According to DFT (PBEsol), CoFeMnNi5 (space group P4/mmm, #123) has an average DOS within approximately ±0.2 eV of the Fermi level of 0.845 states/eV per atom, a spin polarization P close to the Fermi level of -24.38 % and a largest single-site spin moment (m_max) of 3.153 μ_B.
At the DFT (r2SCAN) level, AlO5Zr2 (space group Cmcm, #63) shows an average DOS within approximately ±0.4 eV of the Fermi level of 0.225 states/eV per atom.